First-principles data

- CdSnSb2 [P3m1], +2% uniaxial strain along [0001]: DFT (PBEsol) a 4.574 Å, unit-cell edge length c 7.618 Å, mass density 5.710 g cm⁻³, average nearest-neighbor distance ⟨dNN⟩ 2.791 Å, smallest first-neighbour distance of cadmium 2.728 Å, maximum first-shell bond length around cadmium 2.914 Å
- AlBN2 [P-4m2]: DFT (PBEsol) a 2.796 Å, unit-cell edge length c 4.126 Å, mass density 3.389 g cm⁻³, average nearest-neighbor distance ⟨dNN⟩ 1.693 Å, smallest first-neighbour distance of aluminum 1.842 Å, maximum first-shell bond length around aluminum 1.842 Å
- ordered GeS0.5Se0.5 [Pmn21], -1% uniaxial strain along [100]: rev-vdW-DF2 a 3.754 Å, b 10.82 Å, unit-cell edge length c 4.391 Å, mass density 4.772 g cm⁻³, average nearest-neighbor distance ⟨dNN⟩ 2.511 Å, smallest first-neighbour distance of sulfur 2.448 Å
- Ti3W3C5 [Cm], +1.6% biaxial strain in the (001) plane: DFT (PBEsol) a 5.340 Å, b 9.234 Å, unit-cell edge length c 5.246 Å, mass density 10.31 g cm⁻³, average nearest-neighbor distance ⟨dNN⟩ 2.068 Å, smallest first-neighbour distance of carbon 2.023 Å
- In6N2As3Sb [P3m1], -3% uniaxial strain along [11-20]: DFT (LDA) a 4.040 Å, unit-cell edge length c 20.50 Å, mass density 6.239 g cm⁻³, average nearest-neighbor distance ⟨dNN⟩ 2.383 Å, smallest first-neighbour distance of indium 2.121 Å, maximum first-shell bond length around indium 2.625 Å
- δ′-NbN [P63/mmc], started as P63/mmc: DFT (PBE) a 2.983 Å, unit-cell edge length c 5.570 Å, mass density 8.272 g cm⁻³, average nearest-neighbor distance ⟨dNN⟩ 2.215 Å, minimum nearest-neighbour distance for Nb 2.215 Å [experimental value: a = 2.965, c = 5.535 Å (δ', hexagonal); NbN (hexagonal): density = 8.43 g/cm³]
- Ta3Nb3CN5 [Cm], +0.8% biaxial strain in the (001) plane: DFT (PBEsol) a 12.23 Å, b 2.998 Å, unit-cell edge length c 7.503 Å, mass density 11.77 g cm⁻³, average nearest-neighbor distance ⟨dNN⟩ 2.187 Å, smallest first-neighbour distance of nitrogen 2.172 Å
- LiScCoH5 [P4/nmm], -1.5% biaxial strain in the (001) plane: DFT (PBE) a 4.444 Å, unit-cell edge length c 6.623 Å, mass density 2.942 g cm⁻³, average nearest-neighbor distance ⟨dNN⟩ 1.717 Å, smallest first-neighbour distance of cobalt 1.549 Å, maximum first-shell bond length around cobalt 1.580 Å
- Pb2SnTiO6 [R3m]: DFT (r2SCAN) a 5.687 Å, unit-cell edge length c 14.02 Å, mass density 8.586 g cm⁻³, average nearest-neighbor distance ⟨dNN⟩ 2.079 Å
- ordered Ga0.5Al1.5O3 [Cm], +1% biaxial strain in the (100) plane: DFT (PBE) a 11.98 Å, b 3.014 Å, unit-cell edge length c 5.779 Å, mass density 4.047 g cm⁻³, average nearest-neighbor distance ⟨dNN⟩ 1.818 Å, smallest first-neighbour distance of gallium 1.962 Å
- W3Al [Immm]: DFT (PBE) a 3.209 Å, b 4.452 Å, unit-cell edge length c 8.853 Å, mass density 15.19 g cm⁻³, average nearest-neighbor distance ⟨dNN⟩ 2.691 Å, smallest first-neighbour distance of aluminum 2.744 Å
- GaPbTe [R-3m]: rev-vdW-DF2 a 3.962 Å, unit-cell edge length c 42.70 Å, mass density 6.944 g cm⁻³, average nearest-neighbor distance ⟨dNN⟩ 2.739 Å, smallest first-neighbour distance of gallium 2.670 Å, maximum first-shell bond length around gallium 2.875 Å
- LaYN2 [P4/mmm]: DFT (PBEsol) a 3.584 Å, unit-cell edge length c 5.071 Å, mass density 6.520 g cm⁻³, average nearest-neighbor distance ⟨dNN⟩ 2.534 Å
- ScGe2SbTe5 [P3m1]: rev-vdW-DF2 a 4.215 Å, unit-cell edge length c 17.06 Å, mass density 6.010 g cm⁻³, average nearest-neighbor distance ⟨dNN⟩ 2.932 Å, smallest first-neighbour distance of germanium 2.908 Å, maximum first-shell bond length around germanium 3.099 Å
- HfTaS2Te2, sheet: DFT (PBEsol) a 3.542 Å, b 6.229 Å, average nearest-neighbor distance ⟨dNN⟩ 2.589 Å, distance between the outermost atomic planes 3.877 Å
- TiVSi4 [F222], -2% biaxial strain in the (100) plane: DFT (r2SCAN) a 4.696 Å, b 7.929 Å, unit-cell edge length c 8.238 Å, mass density 4.572 g cm⁻³, average nearest-neighbor distance ⟨dNN⟩ 2.453 Å, smallest first-neighbour distance of silicon 2.445 Å